| crystal | symmetry | theory | result |
|---|---|---|---|
| orthorhombic Mg8ZnN6 | Fmmm, orthorhombic | r²SCAN | shear modulus 28 GPa; Young modulus 77 GPa |
| monoclinic Mg2NbN3 | C2/c, monoclinic | r²SCAN | heat of formation -1.22 eV atom⁻¹ |